DFT results

LDA on r2SCAN geometries predicts that the coherent twin boundary on (111) in AlSb in F-43m (a rotation twin) has a change in electron potential energy across the fault in the direction of the cation face of 0.004 eV.